First-principles data

1. low quartz (silicon(IV) oxide), N replacing O (NO), charge +1, spin 1, about C1 symmetry, nucleus: O with 2 Si at 1.59 to 1.63 Å, 2.57 Å from the atom with the most spin: PBEsol on HSE06 geometries (remark: HSE06, which gave the structure, may spread the hole too far) Fermi contact hyperfine coupling a_iso of ¹⁷O -9.73 MHz, ¹⁷O dipolar hyperfine coupling T (A∥ = a_iso + 2T) -5.31 MHz, eQV_zz/h at the ¹⁷O nucleus -4.45 MHz, net spin within the atom's Voronoi cell 0.074 electrons
2. m-hafnium dioxide, Si replacing Hf (SiHf), charge +1, spin 1/2, about C1 symmetry, nucleus: O with 1 Si at 1.79 Å and 2 Hf at 2.39 to 2.51 Å, 2.19 Å from the atom with the most spin: DFT-HSE06 Fermi contact hyperfine coupling a_iso of ¹⁷O -60.7 MHz, ¹⁷O dipolar hyperfine coupling T (A∥ = a_iso + 2T) -73.2 MHz, eQV_zz/h at the ¹⁷O nucleus 7.44 MHz, asymmetry parameter η 0.58, net spin within the atom's Voronoi cell 0.451 electrons, s-projected spin magnetization within the atom's PAW sphere 0.011 electrons
3. alpha-aluminium oxide, Sn replacing Al (SnAl), charge 0, spin 1/2, about C3 symmetry, nucleus: O with 3 Al at 1.85 to 1.97 Å and 1 Sn at 2.21 Å, 2.21 Å from the atom with the most spin, mean of 3 alike: DD-PBE0 on HSE06 geometries (remark: this charge is never the stable one) Fermi contact hyperfine coupling a_iso of ¹⁷O -31.1 MHz, ¹⁷O dipolar hyperfine coupling T (A∥ = a_iso + 2T) -5.37 MHz, eQV_zz/h at the ¹⁷O nucleus 2.27 MHz, net spin within the atom's Voronoi cell 0.033 electrons
4. B4 zinc monoxide, N-Cu pair (NO–CuZn), charge 0, spin 1, about C1 symmetry, nucleus: O with 3 Zn at 1.97 to 1.98 Å and 1 Cu at 1.98 Å, 1.98 Å from the atom with the most spin: r2SCAN on HSE06 geometries (remark: in a test radical the isotropic part was over 25% off the all-electron value) Fermi contact hyperfine coupling a_iso of ¹⁷O -17.7 MHz, ¹⁷O dipolar hyperfine coupling T (A∥ = a_iso + 2T) -7.79 MHz